| Crystal | Space group | Functional | Result |
|---|---|---|---|
| La<sub>2</sub>Pd<sub>2</sub>Te (lanthanum palladium telluride) | No. 127 | r²SCAN+rVV10 | magnitude of e²qQ/h at the Pd site 142 MHz; max. NQR freq. (Pd) 41.3 MHz; principal EFG component V<sub>zz</sub> at the Te site -26.3 ×10²¹ V/m²; tellurium electric field gradient (EFG) asymmetry parameter 0.00 |
| ZrZnAl intermetallic | No. 194 | DFT (r2SCAN) | magnitude of e²qQ/h at the Zn site 8.69 MHz; max. NQR freq. (Zn) 2.61 MHz; principal EFG component V<sub>zz</sub> at the Al site 2.12 ×10²¹ V/m²; aluminum electric field gradient (EFG) asymmetry parameter 0.00; magnitude of e²qQ/h at the Al site 7.51 MHz; max. NQR freq. (Al) 2.25 MHz |
| SrNiAuGa<sub>2</sub> intermetallic | No. 129 | DFT (r2SCAN) | magnitude of e²qQ/h at the Ni site 4.98 MHz; max. NQR freq. (Ni) 2.49 MHz |
| CsScP2Se4S3 | C2 | r²SCAN+rVV10 | magnitude of e²qQ/h at the Sc site 4.97 MHz; max. NQR freq. (Sc) 1.00 MHz; principal EFG component V<sub>zz</sub> at the P site 3.34 ×10²¹ V/m²; phosphorus electric field gradient (EFG) asymmetry parameter 0.15 |